Calculated properties

Compound	Space group	System	Theory	Remark	Result	observed
cubic Ge₃N₄	I-43d	neutral F at an interstitial site (Fᵢ), 28-atom host supercell	optB86b-vdW	-	calculated maximum bandgap in the neighbourhood of the Fermi energy 1.260 eV; calculated energy of the lowest unoccupied state relative to the highest occupied state 0.000 eV	-
monoclinic Bi₂Sb₂SeTe₅	Pm	-	PET-OMat-S+D3(BJ) (machine-learned potential)	-	polycrystalline shear modulus in the Voigt-Reuss-Hill approximation 17.37 GPa; Hill-averaged Young's modulus 45.06 GPa; Voigt-Reuss-Hill Poisson ratio ν_VRH 0.297	-
monoclinic Cd₃HgZnTe₅	Cm	(010) face, 4.5 Å thin film	PBEsol	-	⟨dNN⟩ 2.672 Å; film thickness measured between the outermost atomic centers 2.974 Å; shortest interatomic distance 2.552 Å	-
AlSb	-	(110) face, 17.4 Å thin film	PBE	-	electron affinity χ 3.99 eV	electron affinity = 3.65 eV (single crystal, (110) face, photoelectric threshold minus gap)
beta-MoSi2	P6222	-	HSE06	-	calculated E_gap 0.55 eV	-
CrF3	R-3c	neutral F vacancy, 32-atom cell	PBEsol	-	average outward displacement of the defect's nearest neighbors 0.000 Å; max. displacement of host atoms 0.071 Å	-
β-Sn-type InSb	-	neutral Sb on the In site (Sb_In), 32-atom host supercell	PBEsol	-	average outward displacement of the defect's nearest neighbors 0.014 Å; max. displacement of host atoms 0.042 Å	-
monoclinic Co₂Al₅	C2/m	(100) face, 8.4 Å thin film	WC	-	density of states N(E) averaged over approximately EF ± 0.2 eV 0.422 states/eV per atom	-
GaAl	R-3m	Sn substituting for Ga, 12.5% Sn	vdW-DF-cx	doubtful: the k-mesh, or the interpolation on it, may be too coarse	density of states N(E) averaged over approximately EF ± 0.4 eV 0.408 states/eV per atom	-
simple cubic Ge	Pm-3m	(111) surface, 6.2 Å film	WC	-	vacuum work function 4.71 eV	Ge (Fd-3m): work function = 4.8 eV (single crystal, (111) face, 300 K, cleaved surface, photoelectric)
FeS₂	-	thin film exposing the (001) face, thickness ~8 Å, Se replacing the outermost S atoms	PBE	-	electron affinity χ 3.95 eV	-
tetragonal Rh₂Cu	I4/mcm	-	PBE	-	net magnetization 0.59 μB/atom	-
Hf3S2Se2Te2	C2/m	-	LDA	doubtful: it includes the strain energy of another functional's geometry	heat of formation -1.30 eV per atom	-
TaNbRu2	P2/m	(100) surface, 9.0 Å film	PBEsol	-	⟨dNN⟩ 2.624 Å; film thickness measured between the outermost atomic centers 6.849 Å; shortest interatomic distance 2.545 Å	-
trigonal ordered Si₁.₅Ge₀.₅C	P3m1	substitutional Sb on the Ge site (Sb_Ge), sublattice concentration 1/4	PBE+D3(BJ)	-	density of states N(E) averaged over approximately EF ± 0.4 eV 0.177 states/eV per atom	-
orthorhombic TiVSi₄	F222	-	WC	-	density of states N(E) averaged over approximately EF ± 0.4 eV 0.352 states/eV per atom	-